{"formula": "MgPbMn₂Te₄", "sg": "R3m", "xc": "MACE-MPA-0 (machine-learned potential)", "remark": "not the ground state; without LO-TO splitting", "top optical phonon [cm-1]": 228}